DFT results

a vacuum-separated HfO₂ (001) slab containing 6 cation layers and constructed from the monoclinic structure (space group P21/c) (2 Dy_Hf and 1 V_O in a bare 2×1 cell of 53 Å², dopants in the first subsurface cation layer) was studied in LDA on r²SCAN+rVV10 geometries (remark: not checked against measurements; includes a lasting rearrangement of the host), where its solution energy (taking up bixbyite Dy2O3 and giving off monoclinic HfO2) equals 0.356 eV per Dy and its change on doping in the vacuum-level step (face near the dopants minus far face) equals 0.54 eV.